[r²SCAN+D3(BJ)] Al2SiSe in #122: hole effective mass (harmonic mean over directions) = 0.562 m_e
[PET-OMat-S (machine-learned potential)] MoCrB2 in #38: wavenumber of the lowest-lying optical phonon at the Brillouin zone centre (negative if imaginary) = 240.2 cm-1
[PBEsol] BaIn2P2 in #194: G_VRH = 33.09 GPa, Hill Young's modulus EH = 82.24 GPa, elastic modulus C11 = 96.55 GPa, elastic modulus C12 = 29.86 GPa, elastic modulus C13 = 31.26 GPa, elastic modulus C33 = 101.6 GPa
[r²SCAN] ordered InP0.4As0.6 in #119: me* = 0.03 m_e
[r²SCAN+rVV10] SrLa2ZrO6 in R-3: ΔEf = -3.61 eV atom⁻¹
[r²SCAN] AlInSSe2 in #9: calculated density = 4.098 g/cm^3, mean nearest-neighbour distance = 2.328 Å, lattice parameter a = 12.03 Å, b-axis lattice constant = 6.893 Å, c-axis length = 7.576 Å, cell angle beta (conventional cell) = 121.1 degrees
[HSE06] ScAgZnAl in F-43m: average electron speed at the Fermi level = 9.227 10⁵ m/s, G_VRH = 37.52 GPa, Hill Young's modulus EH = 99.12 GPa, elastic modulus C11 = 116.6 GPa, elastic modulus C12 = 80.11 GPa, elastic modulus C44 = 60.52 GPa
[MS-PBEl] Sc3Ag2Zn in #123: cell volume per atom = 19.7 Å³/atom
[HSE12] Ga2AlPSb2 in #44: calculated direct gap Eg,dir = 1.167 eV
[PBEsol] Ta2Mo3VC3 in #156, at the lattice parameters of Ta2Nb3VC3: electron-phonon resistivity at 300 K = 30.8 μΩ cm
[PBEsol] rock-salt TiN in Fm-3m, +1.2% biaxial strain in the (111) plane: electron-phonon resistivity at 300 K = 15.4 μΩ cm [observed: unstrained TiN (fcc, Fm-3m): resistivity = 21.7 μΩ cm (293 K)]
[LDA] Ba3HfTiSnO9 in #156 (remark: doubtful: it includes the strain energy of another functional's geometry): ΔEf = -3.34 eV atom⁻¹
[HSE06] ScAgCuIn in #216: D(E) averaged from about 0.2 eV below to about 0.2 eV above EF = 0.286 states/eV per atom, average electron speed at the Fermi level = 7.700 10⁵ m/s
[PBEsol+SOC] Li3UO4 in #139, uniaxial strain ε = +2% along [100] (remark: doubtful): calculated E_gap = 0.00 eV
[r²SCAN] MnCo in Pm-3m: lattice parameter a = 2.841 Å, calculated density = 8.245 g/cm^3, mean nearest-neighbour distance = 2.460 Å, minimum first-shell coordination distance d_min of Co = 2.460 Å, longest Co bond length in the first coordination shell = 2.460 Å
[PBEsol] MgCrCl6 in #148 (remark: without LO-TO splitting): highest-frequency Γ mode without LO–TO splitting = 321 cm-1